Computed values

Ca₂InPt₃ in R-3m by r²SCAN => free-carrier plasma frequency 4.06 eV, r.m.s. Fermi speed 5.59 ×10⁵ m/s, ρλ 17.5 ×10⁻¹⁶ Ω m², lowest free-carrier plasma energy 3.84 eV, max. plasma freq. 4.47 eV, resistivity–mean free path product along the best axis 14.9 ×10⁻¹⁶ Ω m²
CoRuS₄ in P2₁/c by r²SCAN => PDOS(EF) of cobalt 3d orbitals per eV per atom of Co 0.43, PDOS(EF) of ruthenium 4d orbitals per eV per atom of Ru 0.15, PDOS(EF) of sulfur 3p orbitals per eV per atom of S 0.11
Be₇Rh₂ in Cmcm by r²SCAN => electron count per formula unit in the interstitial region 3.98
Ca₂Ge₄MgPt₃ in P-4m2 by r²SCAN => E_form -0.76 eV per atom